Relaxed structures from a DFT study of these cases:
- H2O adsorbed on a full inhibitor layer of aniline (bound by aniline → C6H6N* + ½ H2; 2.7 per nm²) on bare W(110)
- the reaction C6H6N* + H2O → aniline + OH* at a full inhibitor layer of aniline (bound by aniline → C6H6N* + ½ H2; 2.7 per nm²) on bare W(110)

They can include metastable forms and reference structures, such as a clean host or a free molecule. Learned potentials proposed many of the starting structures, and made any amorphous part.

A slab (C24H26N4OW84), relaxed in r2SCAN+rVV10 with the first 42 atoms held:
139
Lattice="12.9382 0 0 -5.9863 11.47 0 0 0 27.5" pbc="T T F"
W 3.862 0.273 6
W 11.586 0.819 6
W 6.373 1.365 6
W 1.159 1.912 6
W 8.883 2.458 6
W 3.669 3.004 6
W -1.545 3.55 6
W 6.179 4.096 6
W 0.965 4.643 6
W 8.69 5.189 6
W 3.476 5.735 6
W -1.738 6.281 6
W 5.986 6.827 6
W 0.772 7.374 6
W 8.497 7.92 6
W 3.283 8.466 6
W -1.931 9.012 6
W 5.793 9.558 6
W 0.579 10.104 6
W -4.635 10.651 6
W 3.09 11.197 6
W 0 0 8.235
W 7.724 0.546 8.235
W 2.51 1.092 8.235
W 10.235 1.639 8.235
W 5.021 2.185 8.235
W -0.193 2.731 8.235
W 7.531 3.277 8.235
W 2.317 3.823 8.235
W 10.042 4.37 8.235
W 4.828 4.916 8.235
W -0.386 5.462 8.235
W 7.338 6.008 8.235
W 2.124 6.554 8.235
W -3.09 7.101 8.235
W 4.635 7.647 8.235
W -0.579 8.193 8.235
W 7.145 8.739 8.235
W 1.931 9.285 8.235
W -3.283 9.832 8.235
W 4.441 10.378 8.235
W -0.772 10.924 8.235
W 3.871 0.272 10.445
W 0.759 7.402 10.433
W 3.288 8.452 10.445
W 0.59 10.107 10.433
W 3.114 11.17 10.419
W 11.592 0.84 10.462
W 6.351 1.363 10.463
W 1.153 1.915 10.527
W 8.889 2.464 10.479
W 3.638 3.012 10.481
W -1.551 3.553 10.453
W 6.2 4.077 10.46
W 0.964 4.646 10.495
W 8.695 5.186 10.479
W 3.461 5.744 10.486
W -1.754 6.29 10.479
W 5.996 6.819 10.461
W 8.492 7.921 10.493
W -1.935 9.022 10.486
W 5.808 9.554 10.518
W -4.628 10.654 10.506
W 7.851 0.532 12.582
W 10.258 1.715 12.605
W 4.846 4.865 12.634
W -0.39 5.517 12.558
W -0.601 8.244 12.629
W -3.283 9.802 12.645
W 4.406 10.416 12.581
W 2.631 1.066 12.699
W 5.035 2.157 12.652
W -0.179 2.77 12.685
W 7.512 3.281 12.713
W 9.989 4.369 12.674
W 7.301 5.995 12.657
W 2.068 6.566 12.657
W -3.041 7.109 12.719
W 4.622 7.63 12.716
W 7.097 8.737 12.702
W 1.924 9.243 12.672
W -0.688 10.93 12.704
W 12.791 0.012 12.829
W 2.277 3.902 12.855
N 6.299 2.158 14.362
N 2.675 5.566 14.409
N 0.998 3.125 14.459
N 9.954 5.703 14.457
C 6.64 0.761 14.551
C 4.051 5.988 14.567
C -5.092 10.384 14.629
C -3.741 11.053 14.587
C 8.056 0.483 14.742
C 1.009 1.724 14.689
C 2.475 10.541 14.665
C 2.289 1.045 14.815
C 5 4.912 14.818
C 5.819 7.698 14.814
C 0.095 9.827 14.771
C -0.36 11.212 14.848
C 6.417 5.271 14.854
H 9.057 5.463 14.867
C 6.843 6.64 14.879
C 4.405 7.371 14.875
C 1.52 9.469 14.852
C -0.226 1.072 15.016
H -0.784 7.126 15.044
H 7.893 9.355 14.992
H 3.5 10.347 15.008
H -2.957 10.509 15.123
C 6.68 11.133 15.075
H 6.046 2.644 15.222
H 0.611 3.679 15.22
H -0.59 9.106 15.217
H 8.671 1.194 15.287
H 11.863 1.674 15.319
H 7.087 4.544 15.307
H 2.154 5.499 15.282
H 6.071 8.625 15.314
H 4.637 4.055 15.379
C -1.994 5.409 15.425
H 7.751 6.875 15.427
H 3.708 8.014 15.398
H 4.769 0.005 15.46
H 2.998 1.461 15.526
H 1.787 8.625 15.481
H 5.837 10.629 15.53
C -0.862 6.208 15.612
H 9.908 3.661 16.12
C -2.153 4.287 16.259
C 0.096 5.882 16.574
H 0.949 6.533 16.73
H 4.008 6.031 16.928
C -1.202 3.968 17.214
C -0.059 4.757 17.371
O 3.295 5.885 17.562
H -1.346 3.094 17.839
H 0.692 4.508 18.11
H 3.693 6.052 18.42

A slab (C24H26N4OW84), relaxed in r2SCAN+rVV10 with the first 42 atoms held:
139
Lattice="12.9382 0 0 -5.9863 11.47 0 0 0 27.5" pbc="T T F"
W 3.862 0.273 6
W 11.586 0.819 6
W 6.373 1.365 6
W 1.159 1.912 6
W 8.883 2.458 6
W 3.669 3.004 6
W -1.545 3.55 6
W 6.179 4.096 6
W 0.965 4.643 6
W 8.69 5.189 6
W 3.476 5.735 6
W -1.738 6.281 6
W 5.986 6.827 6
W 0.772 7.374 6
W 8.497 7.92 6
W 3.283 8.466 6
W -1.931 9.012 6
W 5.793 9.558 6
W 0.579 10.104 6
W -4.635 10.651 6
W 3.09 11.197 6
W 0 0 8.235
W 7.724 0.546 8.235
W 2.51 1.092 8.235
W 10.235 1.639 8.235
W 5.021 2.185 8.235
W -0.193 2.731 8.235
W 7.531 3.277 8.235
W 2.317 3.823 8.235
W 10.042 4.37 8.235
W 4.828 4.916 8.235
W -0.386 5.462 8.235
W 7.338 6.008 8.235
W 2.124 6.554 8.235
W -3.09 7.101 8.235
W 4.635 7.647 8.235
W -0.579 8.193 8.235
W 7.145 8.739 8.235
W 1.931 9.285 8.235
W -3.283 9.832 8.235
W 4.441 10.378 8.235
W -0.772 10.924 8.235
W 3.872 0.274 10.445
W 0.759 7.403 10.432
W 3.288 8.452 10.442
W 0.591 10.108 10.432
W 3.113 11.173 10.423
W 11.591 0.84 10.461
W 6.354 1.362 10.469
W 1.152 1.914 10.525
W 8.89 2.465 10.49
W 3.639 3.012 10.479
W -1.552 3.554 10.454
W 6.2 4.074 10.462
W 0.966 4.643 10.49
W 8.695 5.181 10.48
W 3.461 5.743 10.484
W -1.756 6.291 10.473
W 5.995 6.818 10.461
W 8.492 7.921 10.492
W -1.933 9.024 10.482
W 5.808 9.553 10.517
W -4.63 10.652 10.505
W -0.394 5.519 12.541
W 7.855 0.527 12.609
W 10.265 1.715 12.611
W 4.847 4.863 12.636
W 7.294 5.992 12.648
W -0.609 8.247 12.635
W -3.288 9.8 12.641
W 4.406 10.418 12.581
W 2.628 1.066 12.696
W 5.031 2.16 12.659
W -0.174 2.769 12.692
W 7.517 3.271 12.725
W 10 4.377 12.694
W 2.071 6.566 12.653
W -3.04 7.119 12.699
W 4.617 7.631 12.71
W 7.094 8.728 12.71
W 1.924 9.239 12.663
W -0.689 10.931 12.698
W 12.787 0.01 12.824
W 2.277 3.901 12.851
N 6.254 2.111 14.378
N 2.676 5.557 14.408
N 1.006 3.124 14.47
N 9.919 5.722 14.48
C 6.584 0.703 14.552
C 4.049 5.988 14.58
C -5.107 10.381 14.622
C -3.755 11.046 14.578
C 1.006 1.721 14.693
H -0.291 6.218 14.67
C 0.053 9.76 14.716
C 2.427 10.499 14.705
C 7.997 0.431 14.772
C 2.284 1.036 14.813
C 5.007 4.924 14.821
H 8.975 5.586 14.818
C 5.788 7.719 14.821
C 1.481 9.419 14.84
C -0.416 11.147 14.835
C 6.42 5.298 14.852
C 6.825 6.676 14.87
C 4.384 7.37 14.875
C -0.233 1.075 15.014
H 7.875 9.353 14.989
H 9.815 2.97 15.146
H -0.63 9.006 15.125
H 3.446 10.312 15.063
H -2.973 10.493 15.108
C 6.669 11.136 15.068
H 6.058 2.604 15.249
H 0.574 3.675 15.21
H 11.853 1.665 15.34
H 7.098 4.582 15.314
H 2.156 5.462 15.277
H 6.027 8.647 15.326
H 8.581 1.134 15.352
H 4.66 4.062 15.383
H 7.726 6.929 15.421
H 3.676 8.007 15.39
H 2.999 1.445 15.522
H 1.736 8.562 15.456
H 5.823 10.641 15.526
H -1.268 11.393 15.461
C -2.213 5.812 15.63
C -0.825 5.988 15.608
O 9.936 2.663 16.069
H 10.288 3.438 16.524
H 0.975 6.243 16.745
C -0.093 6.053 16.789
H 9.034 5.565 16.937
C -2.827 5.701 16.89
C -0.712 5.925 18.027
C -2.09 5.75 18.066
H -0.134 5.977 18.941
H -2.602 5.654 19.017

A slab (C24H24N4W84), relaxed in r2SCAN+rVV10 with the first 42 atoms held:
136
Lattice="12.9382 0 0 -5.9863 11.47 0 0 0 27.5" pbc="T T F"
W 3.862 0.273 6
W 11.586 0.819 6
W 6.373 1.365 6
W 1.159 1.912 6
W 8.883 2.458 6
W 3.669 3.004 6
W -1.545 3.55 6
W 6.179 4.096 6
W 0.965 4.643 6
W 8.69 5.189 6
W 3.476 5.735 6
W -1.738 6.281 6
W 5.986 6.827 6
W 0.772 7.374 6
W 8.497 7.92 6
W 3.283 8.466 6
W -1.931 9.012 6
W 5.793 9.558 6
W 0.579 10.104 6
W -4.635 10.651 6
W 3.09 11.197 6
W 0 0 8.235
W 7.724 0.546 8.235
W 2.51 1.092 8.235
W 10.235 1.639 8.235
W 5.021 2.185 8.235
W -0.193 2.731 8.235
W 7.531 3.277 8.235
W 2.317 3.823 8.235
W 10.042 4.37 8.235
W 4.828 4.916 8.235
W -0.386 5.462 8.235
W 7.338 6.008 8.235
W 2.124 6.554 8.235
W -3.09 7.101 8.235
W 4.635 7.647 8.235
W -0.579 8.193 8.235
W 7.145 8.739 8.235
W 1.931 9.285 8.235
W -3.283 9.832 8.235
W 4.441 10.378 8.235
W -0.772 10.924 8.235
W 3.872 0.272 10.444
W 0.759 7.405 10.435
W 3.287 8.451 10.446
W 0.591 10.108 10.43
W 3.116 11.17 10.419
W 11.593 0.84 10.466
W 6.352 1.364 10.462
W 1.154 1.915 10.527
W 8.891 2.465 10.482
W 3.638 3.012 10.483
W -1.555 3.551 10.451
W 6.201 4.077 10.462
W 0.964 4.647 10.495
W 8.693 5.184 10.481
W 3.46 5.744 10.487
W -1.754 6.288 10.476
W 5.994 6.819 10.463
W 8.492 7.921 10.49
W -1.931 9.023 10.48
W 5.809 9.554 10.517
W -4.63 10.655 10.503
W -0.391 5.52 12.549
W 7.854 0.537 12.58
W 10.261 1.718 12.61
W 4.846 4.862 12.639
W -0.603 8.228 12.639
W -3.279 9.798 12.637
W 4.408 10.418 12.583
W 2.639 1.057 12.704
W 5.038 2.153 12.655
W -0.182 2.78 12.681
W 7.514 3.279 12.718
W 9.993 4.373 12.695
W 7.292 5.999 12.66
W 2.063 6.564 12.671
W -3.05 7.121 12.699
W 4.618 7.626 12.716
W 7.096 8.737 12.699
W 1.927 9.242 12.674
W -0.681 10.928 12.699
W 12.8 0.018 12.835
W 2.275 3.9 12.855
N 6.286 2.132 14.368
N 1.018 3.085 14.445
N 2.651 5.569 14.431
N -2.987 5.73 14.428
C 6.639 0.733 14.548
C 4.029 5.982 14.591
C -5.069 10.353 14.624
C -3.715 11.02 14.586
C 8.06 0.476 14.74
C 1.032 1.682 14.676
C 0.142 9.784 14.707
C 2.505 10.542 14.656
C 2.317 1.012 14.819
C 4.97 4.9 14.822
C 6.388 5.246 14.842
C 5.81 7.676 14.82
C 1.57 9.454 14.839
C -0.35 11.163 14.828
H 9.046 5.581 14.866
C 6.829 6.612 14.872
C 4.398 7.358 14.883
C -0.197 1.031 15.032
H 7.911 9.318 14.975
H 3.535 10.366 14.997
H -0.522 9.016 15.108
H -2.932 10.476 15.123
C 6.708 11.096 15.087
H 6.046 2.615 15.234
H 0.659 3.648 15.211
H 8.662 1.198 15.285
H 11.887 1.624 15.34
H 7.057 4.513 15.285
H 2.105 5.565 15.291
H 6.071 8.599 15.322
H 4.609 4.04 15.378
H 7.724 6.836 15.446
H 3.708 8.012 15.4
H 3.017 1.424 15.541
H -1.593 3.77 15.513
C -2.026 5.852 15.483
H 1.829 8.615 15.477
H 5.867 10.589 15.541
H -1.194 11.394 15.473
H -2.336 7.949 15.723
C -1.36 4.726 15.969
C -1.786 7.086 16.089
C -0.439 4.841 17.009
C -0.858 7.204 17.116
H 0.053 3.954 17.395
C -0.169 6.084 17.571
H -0.669 8.175 17.56
H 0.554 6.176 18.373

A slab (C18H19N3OW84), relaxed in r2SCAN+rVV10 with the first 42 atoms held:
125
Lattice="12.9382 0 0 -5.9863 11.47 0 0 0 27.5" pbc="T T F"
W 3.862 0.273 6
W 11.586 0.819 6
W 6.373 1.366 6
W 1.159 1.912 6
W 8.883 2.458 6
W 3.669 3.004 6
W -1.545 3.55 6
W 6.18 4.096 6
W 0.966 4.643 6
W 8.69 5.189 6
W 3.476 5.735 6
W -1.738 6.281 6
W 5.986 6.827 6
W 0.772 7.374 6
W 8.497 7.92 6
W 3.283 8.466 6
W -1.931 9.012 6
W 5.793 9.558 6
W 0.579 10.104 6
W -4.635 10.651 6
W 3.09 11.197 6
W 0 0 8.235
W 7.724 0.546 8.235
W 2.51 1.092 8.235
W 10.235 1.639 8.235
W 5.021 2.185 8.235
W -0.193 2.731 8.235
W 7.531 3.277 8.235
W 2.317 3.823 8.235
W 10.042 4.37 8.235
W 4.828 4.916 8.235
W -0.386 5.462 8.235
W 7.338 6.008 8.235
W 2.124 6.554 8.235
W -3.09 7.1 8.235
W 4.635 7.647 8.235
W -0.579 8.193 8.235
W 7.145 8.739 8.235
W 1.931 9.285 8.235
W -3.283 9.832 8.235
W 4.442 10.378 8.235
W -0.772 10.924 8.235
W 3.881 0.268 10.435
W -1.566 3.554 10.443
W 3.3 8.451 10.448
W 0.596 10.096 10.449
W 3.116 11.179 10.421
W 11.586 0.849 10.457
W 6.354 1.366 10.474
W 1.141 1.907 10.5
W 8.884 2.471 10.49
W 3.636 2.999 10.462
W 6.175 4.083 10.481
W 0.959 4.642 10.488
W 8.678 5.19 10.497
W 3.473 5.722 10.473
W -1.745 6.292 10.493
W 5.991 6.834 10.475
W 0.786 7.383 10.495
W 8.499 7.932 10.481
W -1.914 9.018 10.482
W 5.82 9.58 10.494
W -4.622 10.665 10.482
W 7.849 0.539 12.606
W 10.248 1.722 12.594
W 4.777 4.923 12.62
W -0.408 5.439 12.562
W 7.243 6 12.611
W 4.616 7.645 12.609
W -3.255 9.795 12.617
W 4.444 10.393 12.594
W 2.628 1.013 12.686
W 5.01 2.203 12.664
W -0.166 2.779 12.673
W 2.333 3.83 12.711
W 9.977 4.394 12.709
W 2.132 6.588 12.687
W -3.094 7.119 12.703
W -0.599 8.261 12.726
W 7.137 8.759 12.664
W 1.989 9.311 12.677
W -0.68 10.924 12.721
W 12.816 0.034 12.792
W 7.462 3.319 12.76
O 0.372 6.727 14.056
N 6.249 2.192 14.383
N 1.11 3.124 14.406
N 9.822 5.729 14.45
C 6.583 0.789 14.568
C -5.167 10.379 14.578
C -3.786 10.994 14.572
C 1.066 1.721 14.665
C 2.419 10.576 14.727
C 7.994 0.51 14.776
C 2.308 0.986 14.807
H 8.885 5.625 14.838
C 0.043 9.844 14.771
H 7.722 9.318 14.889
C 1.474 9.492 14.852
C -0.414 11.233 14.857
C -0.204 1.112 14.959
H 0.232 6.58 15.002
C 6.637 11.169 15.024
H -3.024 10.42 15.113
H 3.435 10.378 15.08
H 6.007 2.699 15.231
H 0.761 3.713 15.156
H -0.634 9.125 15.234
H 8.599 1.237 15.308
H 11.899 1.734 15.262
H 4.705 0.02 15.456
H 3.042 1.381 15.503
H -1.552 3.878 15.49
C -2.207 5.901 15.537
H 1.755 8.635 15.456
H 5.776 10.691 15.469
H -2.721 7.953 15.847
C -1.42 4.836 15.98
C -2.092 7.134 16.183
C -0.494 5.015 17.005
C -1.162 7.315 17.202
H 0.105 4.176 17.346
C -0.344 6.262 17.605
H -1.068 8.285 17.677
H 0.388 6.408 18.39
